Computed values

r2SCAN+U gives Sr5Cr4O9 (Amm2) a heat of formation of -2.6 eV atom⁻¹. DFT-r2SCAN predicts that CuLi₅O₄ (C2/m) has a heat of formation of -1.7 eV atom⁻¹.